DFT results

With r²SCAN, we obtain for Y5N (R-3m) (under uniaxial strain of -0.75% in the [1-100] direction) a density of states within about 0.2 eV of the Fermi level of 1.001 states/eV per atom, an energy relative to the unstrained cell of 0.430 meV/atom and a uniaxial stress, positive in tension of -0.674 GPa.